Formula & Space group & Case & Functional & Computed band gap [eV] & experimental value \\
\hline
monoclinic KAgZn3O4 & Cm & (010)-plane biaxial strain: +0.8% & DD-r²SCANH & 2.41 & - \\
orthorhombic ZrV2C2 & Immm & using the TiV2C2 cell parameters & HSE06 & 0.00 & - \\
rhombohedral KY2BiO6 & R3 & at 8 GPa & evGW0@r²SCAN & 3.98 & - \\
Ta3Mn2 & R-3m & - & SCAN & 0.00 & - \\
ZrTi4C5 & I4/m & on the lattice of TaTi4C5 & HSE06 & 0.00 & - \\
tetragonal BaCu2As2 & P4/nmm & - & HISS & 0.00 & - \\
trigonal Ag2TiF6 & P-31m & - & HSE06 & 4.60 & - \\
NaCl-type BaO & - & (001)-plane biaxial strain: +1.2% & HSE06 & 3.20 & unstrained BaO (Fm-3m): band gap = 4.2 eV (single crystal) \\
1T-SnSe2 & P-3m1 & at 4 GPa & DD-r²SCANH & 0.94 & SnSe2 (P-3m1) at ambient pressure: band gap = 1.02 eV \\
rhombohedral GeSc2STe3 & R3m & (0001) in-plane biaxial strain of +1%, no out-of-plane cell relaxation & HSE06 & 0.00 & - \\
monoclinic SnSi7 & Cm & (001)-plane biaxial strain: +1.6% & r2SCAN & 0.43 & - \\
pyrite-type CoPS & - & - & HSE06 & 2.05 & CoPS (pyrite-type derivative, tetragonal): band gap = 0.4 eV (298 K) \\
tetragonal ThSiSe & I4/mmm & - & r2SCAN & 0.00 & - \\
rhombohedral Mo2Si3C5 & R3m & -1% [0001] uniaxial strain & HISS & 0.00 & - \\
cubic TaRuAs & F-43m & (111)-plane biaxial strain: -1.5% & r2SCAN & 0.80 & - \\
monoclinic MgLaSc2Pt2 & C2/m & - & HSE12s & 0.00 & - \\